[r2SCAN+rVV10] surface-hydroxylated anatase TiO2(001) (4.7 OH_t/nm²), surface Ti atom (bonded to 5 O, and to N of the adsorbate; 1.5 Å below the adsorbate-free surface's top heavy atom; one of 2 alike) beside intact adsorbed Hf(NMe2)4, at a coverage of 0.78/nm² (remark: the real surface's full reconstruction is left out; at best metastable, as a reacted form is lower): d_min(Ti–O) = 1.81 Å, largest bond length d(Ti–O) = 2.12 Å, bond length between surface Ti and adsorbate N = 2.11 Å